Calculated properties

Ag2GaAsSe4 in I-4 / r2SCAN+rVV10 shifted to the HSE06 gap / refractive index at 589 nm (across c): 3.97 / refractive index at 589 nm (along c): 3.94
In2MgTe4 in #121 / HSE06 / calculated band gap: 1.5 eV
B6Cr2Eu in #71 / r2SCAN / nearest neighbours (B–B): 1.77 Å / nearest neighbours (Cr–B): 2.12 Å / nearest neighbours (Eu–B): 2.83 Å
Sc2MgAu6 in C2/m / r2SCAN / volume: 18 Å³/atom
BeF4Na2 in #14 / r2SCAN shifted to the HSE06 gap / refractive index at long wavelengths: 1.31 / electronic permittivity: 1.72 / refractive index at 589 nm: 1.32 / birefringence at long wavelengths: 0.001 / birefringence at 589 nm: 0.001 / Abbe number: 120
GaMg6Sn in #38 / r2SCAN / resistivity times mean free path along worst axis: 15.4 ×10⁻¹⁶ Ω m²
AlBa2MoO6 in #139 / r2SCAN+U / mean Bader basin volume (Ba): 19.8 Å³ / mean Bader basin volume (Al): 3.4 Å³ / mean Bader basin volume (Mo): 9.3 Å³ / mean Bader basin volume (O): 12.2 Å³
Pd5Sb3Sr in #63 / r2SCAN / permittivity at 633 nm (ε1): -6.0 / permittivity at 633 nm (ε2): 14
F6NaRb2Rh in #225 / r2SCAN / bulk over shear modulus: 1.77 / longitudinal sound speed: 4.38 km/s / transverse sound speed: 2.49 km/s / mean sound speed: 2.76 km/s / Debye temperature: 332 K / minimum lattice thermal conductivity: 0.85 W/(m K)
CoGe4Rh2 in #12 / r2SCAN / field gradient Vzz (Co): -1.55 ×10²¹ V/m² / field gradient's asymmetry (Co): 0.26 / quadrupole coupling size (Co): 15.7 MHz / highest NQR line (Co): 3.34 MHz / field gradient Vzz (Rh): 5.30 ×10²¹ V/m² / field gradient's asymmetry (Rh): 0.46
Ba2NpO6Y in #12 / r2SCAN+U / electrons per atom (filled shells, Np 5f): 3.6 / band centre from the valence band top (filled shells, Np 5f): -1.77 eV / electrons per atom (filled shells, O 2p): 4.9 / band centre from the valence band top (filled shells, O 2p): -2.93 eV
SbAsSe3 in P21/m / r2SCAN+rVV10 / electron mass within layers: 0.45 m_e / electron density of states mass: 0.35 m_e / effective density of conduction states at 300 K: 5.1e+18 per cm³ / distance to the next conduction band: 0.37 eV / hole mass: 0.61 m_e / hole mass within layers: 0.48 m_e
C10H12Cl2N2 in P21/c / r2SCAN+rVV10 / quadrupole coupling size (Cl): 4.67 MHz / highest NQR line (Cl): 2.35 MHz
In3Pt4SbSr2 in #115 / r2SCAN / unscreened plasma energy of free electrons: 4.18 eV / least unscreened plasma energy over polarisations: 2.37 eV / lowest plasmon: 10.97 eV / plasmonic quality −ε1/ε2 at 633 nm: 0.88 / sunlight absorbed by an opaque piece: 35 % / daylight through a 10 nm film: 35 %
MnSn2Se3 in Pnma / r2SCAN+rVV10 / volume: 27 Å³/atom
AlLi2Na3O8Si2 in #64 / r2SCAN / mean Bader charge (Na): 0.88 e / mean Bader charge (Li): 0.90 e / mean Bader charge (Al): 2.57 e / mean Bader charge (Si): 3.31 e / mean Bader charge (O): -1.70 e